First-principles data

Calculations on Ti<sub>4</sub>AuAsN<sub>2</sub> (P-6m2) with LDA (remark: doubtful: it includes the strain energy of another functional's geometry) yield a formation energy from the elements of -1.43 eV/atom. Calculations on Ti<sub>2</sub>PdAgGa<sub>4</sub> (Amm2) with WC (remark: doubtful: it includes the strain energy of another functional's geometry) yield a formation energy from the elements of -0.32 eV/atom. Calculations on MoRuGe (P-6m2) with r²SCAN+rVV10 yield a formation energy from the elements of -0.14 eV/atom. Calculations on ordered Cd<sub>0.8</sub>Hg<sub>0.2</sub>S<sub>0.8</sub>Te<sub>0.2</sub> (Cm) with MS1 (remark: doubtful: it includes the strain energy of another functional's geometry) yield a formation energy from the elements of -0.51 eV/atom. Calculations on NaGeO (I4/mmm) with HSE06 (remark: doubtful: it includes the strain energy of another functional's geometry) yield a formation energy from the elements of -0.98 eV/atom. Calculations on PdAuAg2Si6 (P2) with optB86b-vdW (remark: doubtful: it includes the strain energy of another functional's geometry) yield a formation energy from the elements of 0.15 eV/atom. Calculations on Sr<sub>2</sub>Sc<sub>2</sub>O<sub>5</sub> (C2/m) with r2SCAN yield a formation energy from the elements of -3.44 eV/atom. Calculations on BaAg<sub>2</sub>C<sub>2</sub>O<sub>6</sub> (P-3) with r2SCAN (remark: doubtful: it includes the strain energy of another functional's geometry) yield a formation energy from the elements of -1.50 eV/atom. With MACE-MPA-0 (machine-learned potential), we obtain for Cd3Mg3SSe5 (Cm) a formation energy from the elements of -0.95 eV/atom. Calculations on TlMgBiI<sub>6</sub> (P312) with MACE-MPA-0 (machine-learned potential) yield a formation energy from the elements of -0.87 eV/atom. With AM05, we obtain for NiAu<sub>2</sub> (Cmmm) (remark: doubtful: it includes the strain energy of another functional's geometry) a formation energy from the elements of 0.13 eV/atom. Calculations on MnPt2 (I41/amd) with r2SCAN (remark: doubtful: it includes the strain energy of another functional's geometry) yield a formation energy from the elements of -0.59 eV/atom. With HSE06, we obtain for AgBiTe2 (R-3m) (started as P-3m1) (remark: doubtful: it includes the strain energy of another functional's geometry) a formation energy from the elements of -0.21 eV/atom. Calculations on Nb<sub>15</sub>Sn (Pm-3m) with vdW-DF2 (remark: doubtful: it includes the strain energy of another functional's geometry) yield a formation energy from the elements of 0.06 eV/atom. With r²SCAN+rVV10, we obtain for WPo<sub>3</sub>Se<sub>8</sub> (R-3m) a formation energy from the elements of -0.11 eV/atom. Calculations on KAsH<sub>4</sub> (C2) with WC (remark: doubtful: it includes the strain energy of another functional's geometry) yield a formation energy from the elements of 0.04 eV/atom.